{"compound": "underdense amorphous InGaZnO4 of density 5.53 g/cm³", "system": "O atom (bonded to 1 In and 2 Ga; 3.28 Å from the defect) at an O vacancy (charge +2; the missing O was bonded to 2 In and 2 Zn; nearest metals In at 2.0 Å, Zn at 2.5 Å, In at 2.6 Å, Zn at 3.1 Å and Zn at 3.3 Å)", "method": "LAK on r²SCAN geometries", "remark": "such values missed their lab check; a learned potential made the glass; includes a lasting rearrangement of the glass", "¹⁷O NMR quadrupolar coupling parameter C_Q [MHz]": 5.45}